At the a constant relaxation time in r²SCAN with spin-orbit coupling level, CO<sub>2</sub>Ti<sub>2</sub> (space group R-3m, #166) (temperature: 600) shows an undoped Seebeck coefficient at 600 K of 245 uV/K.
According to Boltzmann transport at a constant relaxation time (r²SCAN's bands fitted to HSE06's, with spin-orbit coupling), PbTe (space group P63/mmc) (temperature: 600, bands: hse06) has an undoped Seebeck coefficient at 600 K of -16 uV/K.
At the a constant relaxation time in r²SCAN with spin-orbit coupling level, HgO<sub>2</sub> (space group C2/m, #12) shows an undoped Seebeck coefficient at 600 K of -14 uV/K, an n-type Seebeck coefficient S (CRTA, n = 10²⁰ cm⁻³, T = 600 K) of -177 uV/K and a Seebeck coefficient at 600 K and a hole concentration of 10²⁰ cm⁻³ in the constant relaxation time approximation of 197 uV/K.
According to a constant relaxation time in r²SCAN, As<sub>2</sub>SeTe<sub>2</sub> (space group R-3m, #166) (temperature: 600) has an undoped Seebeck coefficient at 600 K of -116 uV/K.